We ran r²SCAN on Rb<sub>2</sub>MnCl<sub>5</sub> [P4/mmm] and found that its magnetic moment is 0.00 μB per atom.
We ran r²SCAN on U3GeN4 [P4/mmm] and found that its crystallographic density D<sub>x</sub> is 11.25 g/cm3, its energy relative to competing phases is 53 meV/atom, its cohesive energy is 6.34 eV/atom and its total density of states (TDOS) at E<sub>F</sub> is 0.72 per eV per atom.
We ran HSE06 on Ba<sub>2</sub>CuZn<sub>2</sub>As<sub>3</sub> [P6<sub>3</sub>/mmc] and found that its E<sub>f</sub> is -0.83 eV/atom.
When LiEuBrCl<sub>2</sub> [Pnma] is calculated with r²SCAN (remark: the magnetic order is undecided), the magnetic moment is 1.40 μB per atom.